Computed values

compound, space group, functional, formation energy [eV per atom]
Ca₂CuO₂I₂, No. 124, r2SCAN+U+rVV10, -1.99